diamond cubic Si in Fd-3m, No. 227, Ga$_\text{Si}$-Fe$_\text{i}$ associate, charge +1, spin 2, about Cs symmetry, nucleus: Si with 3 Si at 2.35 to 2.40 Å, 1 Ga at 2.49 Å and 1 Fe at 2.62 Å, 2.62 Å from the atom with the most spin, mean of 2 alike by r²SCAN on HSE06 geometries (remark: the isotropic part lacks core polarization) → ²⁹Si Fermi contact term -10.0 MHz, anisotropic ²⁹Si hyperfine constant b (A∥ = a + 2b) -3.23 MHz
beta-Si$_3$N$_4$, C$_\text{Si}$-O$_\text{i}$ associate, charge -1, spin 1/2, about C1 symmetry, nucleus: Si with 4 N at 1.71 to 1.74 Å, 1.71 Å from the atom with the most spin by DD-PBE0 on HSE06 geometries (remark: this charge is never the stable one; the isotropic part lacks core polarization) → ²⁹Si Fermi contact term 31.6 MHz, anisotropic ²⁹Si hyperfine constant b (A∥ = a + 2b) -1.27 MHz
3C-SiC, V$_\text{C}$-V$_\text{Si}$ associate, 3C polytype, charge 0, spin 1, about C3v symmetry, nucleus: Si with 4 C at 1.88 to 1.89 Å, 4.67 Å from the atom with the most spin, mean of 6 alike by DD-PBE0 on HSE06 geometries (remark: the isotropic part lacks core polarization) → ²⁹Si Fermi contact term -1.89 MHz, anisotropic ²⁹Si hyperfine constant b (A∥ = a + 2b) -0.46 MHz